Calculated properties

* diamond cubic Si (space group Fd-3m), C on Si's site next to Pt on Si's site, charge -1, spin 1/2, about Cs symmetry, nucleus: Si with 4 Si at 2.35 to 2.37 Å, 6.02 Å from the atom with the most spin, mean of 2 alike: DD-PBE0 on HSE06 geometries net spin on the atom (in its Voronoi cell) 0.029 electrons